We ran HSE06 on r2SCAN geometries on magnesium replacing silicon at the carbon-core 90° Shockley partial basal dislocation in C1 Si1 (space group P63mc) (4H polytype, Burgers vector 1/3⟨1-100⟩, line along ⟨11-20⟩, glide plane (0001), core structure: glide set, with the double-period reconstruction, one defect per 12.3 Å of line) (remark: the same calculation in r2SCAN missed its lab check in Si) and found that its binding energy to the dislocation (positive if they attract, Fermi level at mid-gap, charge -1 at the core and -2 in the bulk) is 1.03 eV, its binding energy to the dislocation (positive if they attract, charge 0) is 2.02 eV, its binding energy to the dislocation (positive if they attract, charge -1) is 1.45 eV and its binding energy to the dislocation (positive if they attract, charge -2) is 0.98 eV. When Os on Ga's site in zinc-blende GaAs (space group F-43m) (charge 0, spin 1/2, about C3v symmetry, nucleus: Ga with 4 As at 2.45 Å, 8.09 Å from the atom with the most spin, mean of 3 alike) is calculated with r2SCAN on HSE06 geometries (remark: sensitive to the k-mesh; the isotropic part lacks core polarization; in a test radical the isotropic part was over 25% off the all-electron value), the isotropic ⁶⁹Ga hyperfine coupling a is 38.8 MHz and the axial ⁶⁹Ga hyperfine coupling b (A∥ = a + 2b) is 1.14 MHz. We ran transition-state theory on rev-vdW-DF2//r2SCAN+rVV10 on the etch step F2(g) → F (on the site's neighbour Si) + F (on the site's own Si), with the surface's Si-Si parted (the first reaction of F2 near the Si-Si back bond of (*Si)(*SiH)SiF2; once the site has reacted with 1 HF) on H-Si(110) surface with each top Si atom singly terminated (1.25 nm² cell) (remark: r2SCAN+rVV10 missed its lab check on barriers; another bond may react more easily; the saddle may be that of another motion) and found that its log10 of the rate of crossing the barrier in s⁻¹ (from the gas at 1 Torr, per free site, 25 °C) is 4.7, its log10 of the rate of crossing the barrier in s⁻¹ (from the gas at 1 Torr, per free site, 250 °C) is 4.4 and its log10 of the rate of crossing the barrier in s⁻¹ (from the gas at 1 Torr, per free site, 600 °C) is 4.4. When aqueous Sn-O scission with HF2⁻ as the etching species (Sn(OH)2F-OSn(OH)3 cluster for SnO2) (3 further explicit waters, etchant at 1 mol/L, a path on which the metal first binds the new group) is calculated with LC-ωPBE-D3(BJ)/SMD//B3LYP-D4 (remark: this method missed its lab check; the metal has fewer neighbors than in many solids, so may react far more easily than its film; the metal may hold too few waters; ωB97M-V's barriers on metals are below measured ones; forms with a further bridge, which can be much lower, were left out), the Gibbs energy barrier at 25 °C (largest rise from the reactants or any minimum reached first) is 86.2 kJ/mol and the log10 of the Eyring rate per bond in s⁻¹ (25 °C, 1 mol/L of etchant) is -2.3.